ZnMnSn2O6 [R3, #146] by r2SCAN+U → compression modulus 162 GPa
pseudobrookite Sc2TiO5 by r2SCAN+rVV10 → compression modulus 179 GPa